{"compound": "scheelite SrWO4", "method": "r2SCAN", "mass density [g/cm3]": 6.33, "ΔE vs. competing phases [meV/atom]": -122, "E_coh per atom [eV per atom]": 6.41, "expt.": "density 6.372 g/cm³ (tetragonal, X-ray)"}
{"compound": "ScTaRu2", "space_group": "Fm-3m", "system": "neutral Ta vacancy", "method": "r2SCAN", "change in net magnetic moment per vacancy [μB]": 0.00}